Within r2SCAN, ScF3 [Pm-3m] is found to have a Sc-site V_zz of 0.00 ×10²¹ V/m², a F-site V_zz of 5.85 ×10²¹ V/m² and an EFG asymmetry parameter η at the F site of 0.00.

Cs2MgSnBr6 [Fm-3m] was studied in r²SCAN+rVV10, where its Cs-site V_zz equals 0.00 ×10²¹ V/m², its Mg-site V_zz equals 0.00 ×10²¹ V/m², its Sn-site V_zz equals 0.00 ×10²¹ V/m², its Br-site V_zz equals 20.0 ×10²¹ V/m², its EFG asymmetry parameter η at the Br site equals 0.00 and its modulus of the bromine nuclear quadrupole coupling e²Qq/h equals 149 MHz.

RhAg2F6 [P21/c] was studied in r2SCAN, where its Ag-site V_zz equals 2.87 ×10²¹ V/m², its EFG asymmetry parameter η at the Ag site equals 0.44, its Rh-site V_zz equals -9.71 ×10²¹ V/m² and its EFG asymmetry parameter η at the Rh site equals 0.54.

Within r²SCAN+rVV10, BaEuH2I2 [P4mm] is found to have a Ba-site V_zz of 4.36 ×10²¹ V/m², an EFG asymmetry parameter η at the Ba site of 0.00, a modulus of the barium nuclear quadrupole coupling e²Qq/h of 24.9 MHz, a frequency of the uppermost Ba NQR line of 12.4 MHz, a Eu-site V_zz of 7.60 ×10²¹ V/m² and an EFG asymmetry parameter η at the Eu site of 0.00.

CuRhCoTi [Pmmm] was studied in r2SCAN, where its Ti-site V_zz equals 0.94 ×10²¹ V/m², its EFG asymmetry parameter η at the Ti site equals 0.79, its modulus of the titanium nuclear quadrupole coupling e²Qq/h equals 5.62 MHz, its frequency of the uppermost Ti NQR line equals 1.12 MHz, its Co-site V_zz equals 4.19 ×10²¹ V/m² and its EFG asymmetry parameter η at the Co site equals 0.50.

PuLiCsS3 [P21/m] was studied in r²SCAN+rVV10, where its Cs-site V_zz equals -6.17 ×10²¹ V/m², its EFG asymmetry parameter η at the Cs site equals 0.75, its modulus of the cesium nuclear quadrupole coupling e²Qq/h equals 0.511 MHz, its frequency of the uppermost Cs NQR line equals 0.103 MHz, its Li-site V_zz equals 0.048 ×10²¹ V/m² and its EFG asymmetry parameter η at the Li site equals 0.59.

Within r2SCAN, SnAu2La5 [I4/mcm] is found to have a Sn-site V_zz of -5.94 ×10²¹ V/m² and an EFG asymmetry parameter η at the Sn site of 0.00.

Ti2Nb4C3As3 [C2/c] was studied in r2SCAN, where its Ti-site V_zz equals -0.21 ×10²¹ V/m², its EFG asymmetry parameter η at the Ti site equals 0.15, its modulus of the titanium nuclear quadrupole coupling e²Qq/h equals 1.26 MHz and its frequency of the uppermost Ti NQR line equals 0.269 MHz.

ScFeCsSe3 [Cmcm] was studied in r²SCAN+rVV10, where its Sc-site V_zz equals 1.28 ×10²¹ V/m², its EFG asymmetry parameter η at the Sc site equals 0.15, its modulus of the scandium nuclear quadrupole coupling e²Qq/h equals 6.79 MHz and its frequency of the uppermost Sc NQR line equals 1.45 MHz.

Within r2SCAN, Sn4Zn3MgSr2 [P-4m2] is found to have a Sr-site V_zz of 2.07 ×10²¹ V/m², an EFG asymmetry parameter η at the Sr site of 0.39, a modulus of the strontium nuclear quadrupole coupling e²Qq/h of 15.3 MHz, a frequency of the uppermost Sr NQR line of 2.52 MHz, a Mg-site V_zz of -0.86 ×10²¹ V/m² and an EFG asymmetry parameter η at the Mg site of 0.00.

Within r2SCAN, Ca6N3HI2 [P-3m1] is found to have a H-site V_zz of 0.00 ×10²¹ V/m², an I-site V_zz of 26.4 ×10²¹ V/m², an EFG asymmetry parameter η at the I site of 0.00, a modulus of the iodine nuclear quadrupole coupling e²Qq/h of 439 MHz and a frequency of the uppermost I NQR line of 132 MHz.

SrCa2Si3O9 [P-1] was studied in r2SCAN, where its Sr-site V_zz equals 10.5 ×10²¹ V/m², its EFG asymmetry parameter η at the Sr site equals 0.75, its modulus of the strontium nuclear quadrupole coupling e²Qq/h equals 77.3 MHz and its frequency of the uppermost Sr NQR line equals 12.3 MHz.

Ca2FeAl2Si3O13H [P21/m] was studied in r²SCAN+U, where its Fe-site V_zz equals -10.5 ×10²¹ V/m², its EFG asymmetry parameter η at the Fe site equals 0.38, its H-site V_zz equals 3.68 ×10²¹ V/m², its EFG asymmetry parameter η at the H site equals 0.03, its modulus of the hydrogen nuclear quadrupole coupling e²Qq/h equals 0.254 MHz and its frequency of the uppermost H NQR line equals 0.193 MHz.

FrRb2Ag3As2 [R-3m] was studied in r²SCAN+rVV10, where its Ag-site V_zz equals -19.8 ×10²¹ V/m², its EFG asymmetry parameter η at the Ag site equals 0.09, its As-site V_zz equals 3.88 ×10²¹ V/m², its EFG asymmetry parameter η at the As site equals 0.00, its modulus of the arsenic nuclear quadrupole coupling e²Qq/h equals 29.2 MHz and its frequency of the uppermost As NQR line equals 14.6 MHz.

Within r²SCAN+U+rVV10, BiMn2Cl8 [P-1] is found to have a Bi-site V_zz of 8.12 ×10²¹ V/m², an EFG asymmetry parameter η at the Bi site of 0.92, a modulus of the bismuth nuclear quadrupole coupling e²Qq/h of 82.9 MHz, a frequency of the uppermost Bi NQR line of 12.8 MHz, a Mn-site V_zz of 1.36 ×10²¹ V/m² and an EFG asymmetry parameter η at the Mn site of 0.38.

NaZn(OH)3·3H2O [P-1] was studied in r²SCAN+rVV10, where its Na-site V_zz equals -0.35 ×10²¹ V/m², its EFG asymmetry parameter η at the Na site equals 0.82, its modulus of the sodium nuclear quadrupole coupling e²Qq/h equals 0.868 MHz, its frequency of the uppermost Na NQR line equals 0.480 MHz, its Zn-site V_zz equals -2.41 ×10²¹ V/m² and its EFG asymmetry parameter η at the Zn site equals 0.55.

Al9Ni3Gd [R32] was studied in r2SCAN, where its Gd-site V_zz equals -0.38 ×10²¹ V/m², its EFG asymmetry parameter η at the Gd site equals 0.00, its modulus of the gadolinium nuclear quadrupole coupling e²Qq/h equals 11.8 MHz, its frequency of the uppermost Gd NQR line equals 5.90 MHz, its Ni-site V_zz equals 0.75 ×10²¹ V/m² and its EFG asymmetry parameter η at the Ni site equals 0.24.

Ta3TiSc4N8 [R-3m] was studied in r2SCAN, where its Ti-site V_zz equals -1.08 ×10²¹ V/m², its EFG asymmetry parameter η at the Ti site equals 0.00, its modulus of the titanium nuclear quadrupole coupling e²Qq/h equals 6.47 MHz, its frequency of the uppermost Ti NQR line equals 1.39 MHz, its Ta-site V_zz equals -3.69 ×10²¹ V/m² and its EFG asymmetry parameter η at the Ta site equals 0.90.

Within r2SCAN, RhCa7N6 [Ibam] is found to have a Rh-site V_zz of 1.55 ×10²¹ V/m² and an EFG asymmetry parameter η at the Rh site of 0.52.

ZrGeF6 [P2/c] was studied in r²SCAN+rVV10, where its Zr-site V_zz equals -4.25 ×10²¹ V/m², its EFG asymmetry parameter η at the Zr site equals 0.69, its modulus of the zirconium nuclear quadrupole coupling e²Qq/h equals 18.1 MHz, its frequency of the uppermost Zr NQR line equals 5.03 MHz, its Ge-site V_zz equals -13.1 ×10²¹ V/m² and its EFG asymmetry parameter η at the Ge site equals 0.50.

Hf2FeSb [P21/m] was studied in r2SCAN, where its Fe-site V_zz equals -4.74 ×10²¹ V/m², its EFG asymmetry parameter η at the Fe site equals 0.81, its Sb-site V_zz equals 3.35 ×10²¹ V/m², its EFG asymmetry parameter η at the Sb site equals 0.88, its modulus of the antimony nuclear quadrupole coupling e²Qq/h equals 43.9 MHz and its frequency of the uppermost Sb NQR line equals 11.8 MHz.

Within r2SCAN, Mg2SeS [I-42d] is found to have a Mg-site V_zz of -0.30 ×10²¹ V/m², an EFG asymmetry parameter η at the Mg site of 0.89, a modulus of the magnesium nuclear quadrupole coupling e²Qq/h of 1.45 MHz, a frequency of the uppermost Mg NQR line of 0.391 MHz, a Se-site V_zz of -1.19 ×10²¹ V/m² and an EFG asymmetry parameter η at the Se site of 0.00.

Ir2Li6Ge [R-3m] was studied in r2SCAN, where its Li-site V_zz equals 0.19 ×10²¹ V/m², its EFG asymmetry parameter η at the Li site equals 0.19, its modulus of the lithium nuclear quadrupole coupling e²Qq/h equals 0.184 MHz, its frequency of the uppermost Li NQR line equals 0.093 MHz, its Ge-site V_zz equals -18.5 ×10²¹ V/m² and its EFG asymmetry parameter η at the Ge site equals 0.00.

PtY2SrO5 [P4/mbm] was studied in r2SCAN, where its Sr-site V_zz equals -2.26 ×10²¹ V/m², its EFG asymmetry parameter η at the Sr site equals 0.00, its modulus of the strontium nuclear quadrupole coupling e²Qq/h equals 16.6 MHz, its frequency of the uppermost Sr NQR line equals 2.77 MHz, its Y-site V_zz equals 4.63 ×10²¹ V/m² and its EFG asymmetry parameter η at the Y site equals 0.22.